Pd on Ti's site in amorphous Ti47N33O20, mean over sites / r²SCAN (remark: not checked against measurements; a learned potential made the glass; other atoms move most in some hops; sites were chosen for an easy hop of the host's atom) / barrier to jump into a neighbouring Ti vacancy 0.37 eV